{"compound": "AlBP2", "space_group": "Cm", "method": "r²SCAN", "bulk modulus B [GPa]": 115}
{"compound": "SnAl3Ru4", "space_group": "Pmmm", "system": "using the Ru4Al3Ge cell parameters", "method": "GGA-PBEsol", "electrical resistivity at 300 K [μΩ-cm]": 8.8}
{"compound": "Hg3CdSe2Te2", "space_group": "Cmm2", "method": "HSE", "remark": "doubtful: it includes the strain energy of another functional's geometry", "heat of formation [eV per atom]": -0.37}
{"compound": "ZnAg2GeTe4", "space_group": "I-4", "method": "revM11", "calculated VBM–CBM gap [eV]": 4.80}
{"compound": "Mg4S2SeTe", "space_group": "Cm", "method": "r²SCAN", "remark": "doubtful", "directionally averaged hole effective mass (harmonic mean) [m_e]": 0.463}
{"compound": "Mo2SSe2Te", "space_group": "Pm", "method": "SevenNet-l3i5+D3(BJ) (machine-learned potential)", "isotropic shear modulus μ (Hill approximation) [GPa]": 19.53, "aggregate Young's modulus Y (VRH) [GPa]": 52.26, "Poisson's ratio νH in the Hill approximation": 0.338}
{"compound": "Ag2BaSiS4", "space_group": "I222", "method": "GGA-PBEsol", "remark": "without LO-TO splitting", "top zone-centre optical mode [cm-1]": 507}
{"compound": "L10 PtCo", "space_group": "P4/mmm", "system": "uniaxially strained by +2.4% along [110]", "method": "MACE-MPA-0 (machine-learned potential)", "remark": "without LO-TO splitting", "top zone-centre optical mode [cm-1]": 187}